First-principles data

crystal  symmetry  system  method  remark  result
ordered Sn0.5Ge0.5P  No. 122  -  r2SCAN meta-GGA  -  average volume per atom 23 A^3/atom
Rb3K2LiBi2  R-3m  -  DFT (PBEsol)  without LO-TO splitting  highest optical phonon frequency at Γ 422 cm⁻¹
CrIr7  No. 225  +1.5% biaxial strain in the (111) plane  DFT (PBEsol)  -  magnetic moment 0.2 Bohr magnetons per atom
GaAl2As3  No. 156  +1.2% biaxial strain in the (0001) plane  HSE06 hybrid DFT  -  strain along the (0001) plane normal -0.581 %
wolframite-type gallium tantalate  -  +1% biaxial strain in the (010) plane  r2SCAN meta-GGA  -  CBM effective mass 0.93 m_e
Ti2TaNbCo12  P4/mmm  -  r2SCAN meta-GGA  -  electronic density of states near the Fermi level (within about 0.4 eV) 1.007 states/eV per atom
ordered Zn0.4Cd0.6Se0.1S0.1Te0.8  No. 1  +0.5% biaxial strain in the (001) plane  DFT (PBEsol)  -  CBM effective mass 0.07 m_e
hafnium disulfide  No. 29  -  HSE06 hybrid DFT  -  ΔH_f -1.6 eV/atom